Calculated properties

* As2Ba2LiNa (P-62m), (10-10)-plane biaxial strain: -1.5%: PBE orientationally averaged effective hole mass (harmonic average) 0.260 m0, E_strain 2.387 meV/atom, average of the two in-plane principal stresses (tension taken as positive) -0.851 GPa
* HfN3P (Amm2): AM05 (remark: doubtful) orientationally averaged effective hole mass (harmonic average) 0.877 m0
* S2Sn, isolated sheet: PBE+D3 orientationally averaged effective hole mass (harmonic average) 0.432 m0
* CCdFKO3 (P-6m2): vdW-DF-cx (remark: doubtful) orientationally averaged effective hole mass (harmonic average) 5.452 m0
* SiSn (P3m1), -1.5% biaxial strain in the (0001) plane: LDA orientationally averaged effective hole mass (harmonic average) 0.155 m0, E_strain 5.968 meV/atom, average of the two in-plane principal stresses (tension taken as positive) -2.533 GPa
* alpha-MgO4S, (001)-plane biaxial strain: -1%: PBEsol (remark: doubtful) orientationally averaged effective hole mass (harmonic average) 2.034 m0
* InN4Sc2Y (I4/mmm), under +2.25% shear between [110] and [001]: PBEsol (remark: doubtful) orientationally averaged effective hole mass (harmonic average) 0.424 m0
* As4Cu6Hg3S12 (R3), under uniaxial strain of -1% in the [0001] direction: PBEsol orientationally averaged effective hole mass (harmonic average) 0.213 m0, E_strain 0.537 meV/atom, uniaxial normal stress (compression negative) -0.854 GPa
* GeO8Sn3 (Cmmm): revPBE orientationally averaged effective hole mass (harmonic average) 1.536 m0
* LiNaOS (P3m1): PBE orientationally averaged effective hole mass (harmonic average) 1.136 m0
* Be4Br3I5 (P1), (001)-plane biaxial strain: -1%: r2SCAN+D3(BJ) orientationally averaged effective hole mass (harmonic average) 2.682 m0, E_strain 0.383 meV/atom, average of the two in-plane principal stresses (tension taken as positive) -0.171 GPa
* CsHfI6Rb (F-43m): PBEsol (remark: doubtful) orientationally averaged effective hole mass (harmonic average) 0.786 m0